First-principles data

Task: estimate the r2SCAN on HSE06 geometries result for the Ba-Ba pair (Ba_Hf–Ba_Hf) in monoclinic HfO2 (charge -1, spin 1/2, about C1 symmetry, nucleus: Ba with 10 O at 2.32 to 3.31 Å, part of the defect, 2.45 Å from the atom with the most spin) (remark: this charge is never the stable one; the isotropic part lacks core polarization).
Answer: isotropic ¹³⁷Ba hyperfine coupling a 66.1 MHz and anisotropic ¹³⁷Ba hyperfine parameter b (A∥ = a + 2b) 24.7 MHz